WC gives tetragonal BaMgSi (P4/nmm) a formation energy from the elements of -0.43 eV per atom.

DFT (PBEsol) gives trigonal MgN<sub>2</sub>Sn (P3m1) (remark: without LO-TO splitting) a highest optical phonon frequency at Γ of 658 cm^-1.

DFT (LDA) predicts that rhombohedral AuCu<sub>3</sub>Mg<sub>2</sub> (R-3m) has a density of states N(E) averaged over approximately E<sub>F</sub> ± 0.2 eV of 0.420 states/eV per atom.

GFN1-xTB (tight binding) predicts that a two-dimensional crystal of Mo<sub>3</sub>SSe<sub>7</sub>W (+1% biaxial strain in its plane) has a CBM effective mass of 0.57 m0.

revPBE gives orthorhombic InYZn (Imma) a density of states N(E) averaged over approximately E<sub>F</sub> ± 0.2 eV of 0.823 states/eV per atom.

DFT (PBE) gives BaCaPb2O6 (P4/mmm, #123) (remark: doubtful: it includes the strain energy of another functional's geometry) a formation energy from the elements of -1.61 eV per atom.

DFT (LDA) predicts that rhombohedral AsGaInP (R3m) (+1.2% biaxial strain in the (0001) plane) has an elastic strain energy of 2.727 meV atom⁻¹ and an average in-plane stress (σ<sub>xx</sub> + σ<sub>yy</sub>)/2 (tensile > 0) of 1.623 GPa.

DFT (r2SCAN) predicts that monoclinic HfNb<sub>2</sub>O<sub>8</sub>Zr (P2) has an average volume per atom of 12.1 Å^3/atom.

DFT (PBEsol) gives MnZn3 (Pm-3m) (on the lattice of MnNi3) a net spin moment of 0.35 μ_B/atom.

DFT (PBEsol) gives hexagonal AsInS<sub>2</sub> (P-6m2) a volumetric mass density of 4.827 g cm⁻³, an average nearest-neighbour interatomic distance of 2.583 Å, a cell parameter a of 3.429 Å, a cell parameter along the c axis of 8.577 Å and a ⟨d⟩ from the As site to its 6 NNs of 2.551 Å.

PBE+U predicts that monoclinic CaFe<sub>2</sub>Mn<sub>2</sub>O<sub>8</sub> (C2/m) has an average volume per atom of 10.7 Å^3/atom.

DFT (PBEsol) gives orthorhombic HfSi<sub>4</sub>TaTi<sub>2</sub> (Pmmm) a density of states N(E) averaged over approximately E<sub>F</sub> ± 0.2 eV of 0.546 states/eV per atom.

DFT (r2SCAN) gives trigonal I<sub>8</sub>SnSr<sub>3</sub> (P3m1) (remark: doubtful: it includes the strain energy of another functional's geometry) a formation energy from the elements of -1.75 eV per atom.

DFT (PBE) predicts that rhombohedral AlCo (R-3m) (spins alternating (0001) planes) has a density of states N(E) averaged over approximately E<sub>F</sub> ± 0.4 eV of 0.862 states/eV per atom and a max. atomic spin moment m<sub>s</sub> of 0.743 μ_B.

PBE+U gives tetragonal Cs<sub>3</sub>F<sub>12</sub>KMn<sub>2</sub> (P-4m2) a formation energy from the elements of -2.92 eV per atom.

DFT (LDA) predicts that orthorhombic Co<sub>3</sub>MoNb<sub>3</sub>Ru<sub>5</sub> (Pmm2) (-1% uniaxial strain along [001]) has a density of states N(E) averaged over approximately E<sub>F</sub> ± 0.4 eV of 1.041 states/eV per atom, an elastic strain energy of 1.058 meV atom⁻¹ and a uniaxial stress (tension positive) of -1.943 GPa.

PW91 gives tetrataenite (FeNi) (started as P4/mmm) (remark: doubtful: it includes the strain energy of another functional's geometry) an E − E(P4mm) of -25.37 meV atom⁻¹.

DFT (PBE) predicts that NaLiC2 (C2/c) (+0.75% biaxial strain in the (001) plane) has an elastic strain energy of 0.225 meV atom⁻¹ and an average in-plane stress (σ<sub>xx</sub> + σ<sub>yy</sub>)/2 (tensile > 0) of 0.430 GPa.

DFT (PBE) gives triclinic GeO<sub>8</sub>SiSn<sub>2</sub> (P1) (remark: doubtful: it includes the strain energy of another functional's geometry) a formation energy from the elements of -1.78 eV per atom.

DFT (r2SCAN) predicts that monoclinic As<sub>2</sub>Nb<sub>3</sub>P<sub>2</sub>Ta (Cm) (-1% biaxial strain in the (001) plane) has a distance from Ta to its farthest first-shell neighbor of 2.599 Å and a lattice strain Δd/d<sub>0</sub> of the (001) planes of 0.861 %.

DFT (PBEsol) predicts that L12-ordered NiPt<sub>3</sub> (remark: not the ground state; doubtful) has a net spin moment of 0.25 μ_B/atom.

WC gives orthorhombic Cd<sub>2</sub>HgSTe<sub>2</sub> (Imm2) (+1.6% uniaxial strain along [001]) an elastic strain energy of 0.557 meV atom⁻¹ and a uniaxial stress (tension positive) of 0.374 GPa.

PET-OMAD-S (machine-learned potential) predicts that PtPdIn2 (C2/m) has a shear modulus (VRH average) of 26.82 GPa, a VRH-averaged elastic modulus E of 75.19 GPa, an isotropic Poisson ratio (VRH) of 0.402, a polycrystalline longitudinal sound velocity of 3.629 km/s, a transverse sound velocity v<sub>t</sub> of the polycrystalline aggregate of 1.470 km/s and an elastic Debye temperature θ<sub>D</sub> of 189.9 K.

DFT (PBEsol) predicts that ScInN2 (P4/mmm) (+1.5% uniaxial strain along [001]) has a CBM effective mass of 0.12 m0.

DFT (PBEsol) predicts that trigonal AuGaSe<sub>2</sub> (P3m1) has a density of states N(E) averaged over approximately E<sub>F</sub> ± 0.2 eV of 0.301 states/eV per atom.

DFT (LDA) gives orthorhombic O<sub>8</sub>SiZr<sub>3</sub> (Pmm2) a volumetric mass density of 5.742 g cm⁻³, an average nearest-neighbour interatomic distance of 1.917 Å, a cell parameter a of 3.558 Å, a b lattice parameter of 6.683 Å, a cell parameter along the c axis of 5.226 Å and a ⟨d⟩ from the Si site to its 8 NNs of 2.076 Å.

GLLB-SC gives rhombohedral GaInSc<sub>2</sub>Se<sub>6</sub> (R3) (+2% biaxial strain in the (0001) plane) a theoretical direct gap E<sub>g</sub>,dir of 1.570 eV.

rVV10 gives 2H-WTe2 (P63/mmc) (+0.75% uniaxial strain along [1-100]) a mean transverse strain ε<sub>trans</sub> of -0.155 %.

r2SCAN+rVV10 predicts that tetragonal BiGa<sub>2</sub>LaO<sub>6</sub> (I-42m) has a formation energy from the elements of -2.35 eV per atom.

DFT (PBEsol) predicts that hexagonal HfN<sub>4</sub>Zr<sub>3</sub> (P-6m2) (remark: doubtful: the k-mesh, or the interpolation on it, may be too coarse) has a density of states N(E) averaged over approximately E<sub>F</sub> ± 0.2 eV of 0.281 states/eV per atom.

SevenNet-0 (machine-learned potential) gives BaSr2Hf3O9 (P-3m1) an average volume per atom of 14.4 Å^3/atom.

Stillinger-Weber (force field) gives Hg3S2Se (P3m1) an average volume per atom of 26.1 Å^3/atom.